Computed values

Compound, Case, Functional, Remark, Minimum energy thermochemically required for the reaction at 0 K [eV]
dissociation of an isolated MoHCl molecule into MoH and Cl⁻ upon capture of a free electron, -, ωB97M-V//ωB97X-D3(BJ), not checked against measurements, 0.37
the gas-phase dissociative ionization e⁻ + Rh(hfac)(CO)2 → Rh(hfac)(CO)⁺ + CO + 2 e⁻, hfac: hexafluoroacetylacetonato, r2SCAN-D4//ωB97X-D3(BJ), not checked against measurements, 10.88